Simulation summary

compound  symmetry  system  method  remark  result
BiSr4P2  I-42d, No. 122  -  DFT (PBEsol)  -  density of states within about 0.4 eV of the Fermi level 0.733 states/eV per atom
SnBi4SiO10  Cm, No. 8  -  DFT (PBEsol)  -  volume 14.7 Å³ per atom
YScCS  P63mc  (11-20) surface, 3.5 Å film  DFT (PBEsol)  -  surface energy 1.26 J/m²
InGd3O6  R-3, No. 148  Zn(In) (site 2 of 2), 1 in every 4 substituted  DFT (r2SCAN)  -  net spin moment of the cell 83 μB; largest spin moment on one atom 6.906 μB
GaInAl4Se6  Cm, No. 8  -  rev-vdW-DF2  -  formation energy -0.67 eV per atom
(001) RhMoTi3 surface  Cmcm, No. 63  d_slab = 6.6 Å  PET-MAD-S 1.6 (machine-learned potential)  -  surface energy 2.55 J/m²
Heusler AlCu2Hf  Fm-3m, No. 225  Zn(Cu), 1 in every 16 substituted  r2SCAN+SOC  -  density of states within about 0.4 eV of the Fermi level 0.295 states/eV per atom
V3NbO10  Pm, No. 6  Ta(V) (site 1 of 3), with 8.33% tantalum  HISS  -  calculated widest gap near the Fermi level 3.917 eV; calculated gap between filled and empty levels 3.917 eV
Ni2SrGe2  I4/mmm, No. 139  -  r2SCAN+rVV10  -  density of states within about 0.2 eV of the Fermi level 0.591 states/eV per atom
GaZnMg  C2/m, No. 12  neutral V(Ga), supercell size: 24 atoms, reference: pure elements  DFT (PBEsol)  doubtful: a label or description may not fit the structure that was computed  formation energy 0.50 eV
NiFe3N  Pm-3m, No. 221  -  DFT (LDA)  -  density of states within about 0.4 eV of the Fermi level 1.108 states/eV per atom; spin polarisation near the Fermi level -50.32 %; largest spin moment on one atom 2.315 μB
Ca2SnS4  Pbam  (100) surface, 17.6 Å film  hybrid DFT (HSE06)  -  ionization potential 6.02 eV
Zr4Ti3N7  P-1  -  DFT (LDA)  -  density of states within about 0.4 eV of the Fermi level 0.378 states/eV per atom
(11-20) O3-sodium cobalt oxide surface  -  d_slab = 4.3 Å  PET-OMat-S+D3(BJ) (machine-learned potential)  -  surface energy 1.46 J/m²
(010) Ni2Co2Ru3 surface  Cm, No. 8  d_slab = 5.1 Å  DFT (PBEsol)  -  surface energy 2.98 J/m²
GaCoGe  P4/nmm, No. 129  -  hybrid DFT (HSE06)  -  density of states within about 0.2 eV of the Fermi level 0.241 states/eV per atom; spin polarisation near the Fermi level -3.05 %; largest spin moment on one atom 0.941 μB
ZrInSn2  P4/mmm  (110) surface, 5.5 Å film  DFT (r2SCAN)  -  mean distance to the nearest neighbour 2.995 Å; distance between the film's outermost nuclei 3.214 Å; shortest distance between two atoms 2.883 Å
(100) InZnNO surface  Pca21, No. 29  d_slab = 8.8 Å  HISS  -  calculated smallest direct gap 2.252 eV
(110) CoSnGe surface  F-43m, No. 216  d_slab = 10.4 Å  DFT (LDA)  -  work function 4.78 eV
MgZn2SnSe4  I-42m  -  DFT (PBEsol)  -  static dielectric constant 12.1
(010) ThCsS2F surface  P21/m, No. 11  d_slab = 4.2 Å  DFT (PBEsol)  -  surface energy 0.51 J/m²
(100) VTi2C3 surface  I4/mmm, No. 139  d_slab = 4.5 Å  MGGAC  doubtful  density of states within about 0.2 eV of the Fermi level 0.408 states/eV per atom
(110) CdAg2GeSe2Te2 surface  Fmm2, No. 42  d_slab = 15.3 Å  DFT (LDA)  -  ionization potential 5.27 eV
Mg4La2PtAg  Amm2  -  DFT (r2SCAN)  -  lattice constant a 8.306 Å; lattice constant b 4.461 Å; lattice constant c 10.52 Å; density 5.777 g/cm³; mean distance to the nearest neighbour 2.857 Å; shortest distance between two atoms 2.785 Å
AlZr4As  P4/mcc, No. 124  -  OFR2  doubtful: it includes the strain energy of another functional's geometry  formation energy -0.68 eV per atom
BiSnSe  P3m1, No. 156  two-dimensional structure, layer count 2  mTASK  doubtful  work function 2.54 eV
tin ditelluride (SnTe2)  Pa-3, No. 205  -  DFT (PBEsol)  doubtful: the average over energy may be far from the value at the Fermi level itself, and can even change the other way  density of states within about 0.4 eV of the Fermi level 0.507 states/eV per atom
Sn2W4TeS7Se4  P1, No. 1  large pair separation  r2SCAN+rVV10  doubtful: the cells may differ in a second way, such as a distortion that only some of them made, so their differences needn't come from the stated change  calculated widest gap near the Fermi level 0.430 eV; calculated gap between filled and empty levels 0.430 eV
SnF3  Fm-3m, No. 225  -  hybrid DFT (HSE06)  -  calculated band gap 4.23 eV
Zn2Hg3Te5  Imm2, No. 44  -  DFT (PBEsol)  -  volume 31.7 Å³ per atom
gallium(I) tetrachloroaluminate (GaAlCl4)  P21/c, No. 14  (001) facet, d_slab = 9.4 Å  DFT (PBEsol)  -  electron affinity 2.66 eV
(001) AgCr2S4 surface  C2/m, No. 12  d_slab = 10.5 Å  DFT (r2SCAN)  -  density of states within about 0.2 eV of the Fermi level 0.256 states/eV per atom; spin polarisation near the Fermi level 51.47 %; largest spin moment on one atom 2.915 μB